At the r2SCAN+rVV10 level, GaN(0001) with OH on three of every four top Ga atoms and H2O on the fourth, with adsorbed ZrCl4 (coverage 0.95 × 10¹⁴ cm⁻², molecular state) (remark: partly dissociated, with a bond stretched by over 18%; the slab has an unscreened polarization field; the surface is metastable, as it has a lower form; at best metastable, as a reacted form is lower in r2SCAN+rVV10) shows a total Bader charge summed over the adsorbate atoms, net of nuclear charge of -0.06 e and a vacuum level shift ΔE_vac due to adsorption of 1.88 eV.
At the HSE06 on r2SCAN+rVV10 geometries level, AlN:Sc (16.7 cat%), layered hexagonal structure with the layers fixed flat (in-plane cell vectors of the wurtzite phase's (0001) plane scaled by -3% biaxial strain, one special quasi-random Al40Sc8N48 cell) (remark: not checked against measurements) shows a valence-band edge referenced to that of the wurtzite film, with anion-site alignment of 1.63 eV and an anion-aligned CBM shift from the wurtzite film of -0.38 eV.
At the B2GP-PLYP-D3(BJ)//ωB97X-D3(BJ) level, the gas-phase dissociative ionization e⁻ + Rh(Me-amd)(C2H4) → Rh(Me-amd)⁺ + C2H4 + 2 e⁻ (Me-amd: N,N'-dimethylacetamidinato) (remark: not checked against measurements) shows a thermochemical threshold at 0 K of 8.48 eV.
At the ωB97X-D3(BJ) level, gaseous W(OMe) (name: methoxotungsten) (remark: a ground state's spin is unsure) shows a Hirshfeld charge on W of 0.09 e, a Hirshfeld (stockholder) charge of coordinated methoxide of -0.09 e, a spin population (Hirshfeld) of the tungsten atom of 2.93 and a methoxido ligand spin population from Hirshfeld analysis of 0.07.